{"compound": "Pd2LaEuSb2", "space_group": "P-3m1, trigonal", "method": "HSE06", "density of states within about 0.2 eV of the Fermi energy [states/eV per atom]": 0.273, "spin polarization near EF [%]": 9.09, "GH [GPa]": 29.50, "Young's modulus E in the Hill approximation [GPa]": 77.48, "C11 [GPa]": 138.2, "C12 [GPa]": 89.40}
{"compound": "Zn3CaSr2", "space_group": "P4/mmm, tetragonal", "method": "PBEsol", "density of states within about 0.2 eV of the Fermi energy [states/eV per atom]": 0.684, "free-carrier plasma energy averaged over all directions [eV]": 4.750, "unscreened plasma energy in the basal plane [eV]": 4.959, "c-axis Drude plasma frequency [eV]": 4.303, "⟨ρλ⟩ (orientational average) [10⁻¹⁶ Ω m²]": 14.66, "basal-plane ρλ [10⁻¹⁶ Ω m²]": 13.04}
{"compound": "AuNiMoTi", "space_group": "P4mm, tetragonal", "method": "LDA", "density of states within about 0.2 eV of the Fermi energy [states/eV per atom]": 1.232, "average Fermi velocity [10⁵ m/s]": 1.883}
{"compound": "CoIrSrB2", "space_group": "I-4m2, tetragonal", "method": "vdW-DF", "density of states within about 0.2 eV of the Fermi energy [states/eV per atom]": 0.218}
{"compound": "AlPt", "space_group": "Pm-3m, cubic", "system": "keeping the PtCu lattice", "method": "AM05", "density of states within about 0.2 eV of the Fermi energy [states/eV per atom]": 0.316, "average Fermi velocity [10⁵ m/s]": 10.29}
{"compound": "TaTiBa2O6", "space_group": "Fm-3m, cubic", "method": "HSE06", "density of states within about 0.2 eV of the Fermi energy [states/eV per atom]": 0.193, "GH [GPa]": 105.9, "Young's modulus E in the Hill approximation [GPa]": 266.4, "C11 [GPa]": 324.1, "C12 [GPa]": 112.7, "C44 [GPa]": 106.0}
{"compound": "Ti2RuZn", "space_group": "P4/mmm", "system": "+2% uniaxial strain along [001]", "method": "HSE06", "density of states within about 0.2 eV of the Fermi energy [states/eV per atom]": 0.258, "average Fermi velocity [10⁵ m/s]": 3.402, "elastic strain energy [meV atom⁻¹]": 2.621, "σ (uniaxial, tension positive) [GPa]": 2.798}
{"compound": "ScCaS2", "space_group": "P4/mmm, tetragonal", "method": "HSE12s", "density of states within about 0.2 eV of the Fermi energy [states/eV per atom]": 0.303, "average Fermi velocity [10⁵ m/s]": 7.304}
{"compound": "SnCuY", "space_group": "P63mc, hexagonal", "system": "keeping the YAuSn lattice", "method": "WC", "density of states within about 0.2 eV of the Fermi energy [states/eV per atom]": 0.165}
{"compound": "Sc2AsSe", "space_group": "P63/mmc, hexagonal", "system": "keeping the Sc2AsTe lattice", "method": "MN15-L", "density of states within about 0.2 eV of the Fermi energy [states/eV per atom]": 0.516}
{"compound": "GaAgPdPt", "space_group": "P4mm, tetragonal", "system": "keeping the PtPdAgAl lattice", "method": "r2SCAN", "density of states within about 0.2 eV of the Fermi energy [states/eV per atom]": 0.253, "average Fermi velocity [10⁵ m/s]": 9.644, "free-carrier plasma energy averaged over all directions [eV]": 6.837, "unscreened plasma energy in the basal plane [eV]": 6.392, "c-axis Drude plasma frequency [eV]": 7.650, "⟨ρλ⟩ (orientational average) [10⁻¹⁶ Ω m²]": 11.58}
{"compound": "Sc2SiSe", "space_group": "R-3m, rhombohedral", "method": "HSE12", "density of states within about 0.2 eV of the Fermi energy [states/eV per atom]": 0.112}
{"compound": "Y2ScP", "space_group": "R-3m, rhombohedral", "method": "N12", "density of states within about 0.2 eV of the Fermi energy [states/eV per atom]": 1.494, "average Fermi velocity [10⁵ m/s]": 1.843}
{"compound": "MgTiGa2", "space_group": "P4/mmm", "system": "-0.8% uniaxial strain along [001]", "method": "HSE06", "density of states within about 0.2 eV of the Fermi energy [states/eV per atom]": 0.276, "average Fermi velocity [10⁵ m/s]": 6.926, "elastic strain energy [meV atom⁻¹]": 0.418, "σ (uniaxial, tension positive) [GPa]": -1.160}
{"compound": "Au2AgSn2", "space_group": "P-3m1", "system": "on the lattice of Pd2AgSn2", "method": "r²SCAN+D3(BJ)", "remark": "doubtful", "density of states within about 0.2 eV of the Fermi energy [states/eV per atom]": 0.319}
{"compound": "TiYS", "space_group": "P4/nmm, tetragonal", "method": "rSCAN", "density of states within about 0.2 eV of the Fermi energy [states/eV per atom]": 0.437, "spin polarization near EF [%]": -19.58, "largest atomic spin magnetic moment [Bohr magnetons]": 0.752}
{"compound": "Al3Cu2Ca", "space_group": "P6/mmm, hexagonal", "method": "PBEsol+D3(BJ)", "density of states within about 0.2 eV of the Fermi energy [states/eV per atom]": 0.271}
{"compound": "Au2Pd3V", "space_group": "Cmmm, orthorhombic", "method": "PBEsol", "remark": "not the ground state", "density of states within about 0.2 eV of the Fermi energy [states/eV per atom]": 0.893, "spin polarization near EF [%]": 41.94, "GH [GPa]": 72.00, "Young's modulus E in the Hill approximation [GPa]": 191.7, "largest atomic spin magnetic moment [Bohr magnetons]": 1.234, "Poisson's ratio (Hill)": 0.331}
{"compound": "TaW", "space_group": "Fd-3m, cubic", "method": "LDA", "density of states within about 0.2 eV of the Fermi energy [states/eV per atom]": 0.661}
{"compound": "L21 Zn2AgAu", "system": "keeping the ScAgZn2 lattice", "method": "HSE06", "density of states within about 0.2 eV of the Fermi energy [states/eV per atom]": 0.213, "average Fermi velocity [10⁵ m/s]": 16.30}
{"compound": "ZnFe6Si", "space_group": "P4/mmm, tetragonal", "system": "keeping the Fe6SnSi lattice", "method": "SOGGA11", "density of states within about 0.2 eV of the Fermi energy [states/eV per atom]": 1.026, "spin polarization near EF [%]": -48.02, "largest atomic spin magnetic moment [Bohr magnetons]": 2.496}
{"compound": "W2Ge", "space_group": "P-3m1, trigonal", "method": "r²SCAN+rVV10", "density of states within about 0.2 eV of the Fermi energy [states/eV per atom]": 0.499, "average Fermi velocity [10⁵ m/s]": 6.293}
{"compound": "CoSi", "space_group": "Immm, orthorhombic", "system": "[010]–[001] shear strain: +2.25%", "method": "r²SCAN+rVV10", "density of states within about 0.2 eV of the Fermi energy [states/eV per atom]": 0.519, "average Fermi velocity [10⁵ m/s]": 3.054, "elastic strain energy [meV atom⁻¹]": 2.635, "shearing stress [GPa]": 3.293}
{"compound": "Cu2Al", "space_group": "Fm-3m", "method": "HSE06", "density of states within about 0.2 eV of the Fermi energy [states/eV per atom]": 0.332, "average Fermi velocity [10⁵ m/s]": 12.94}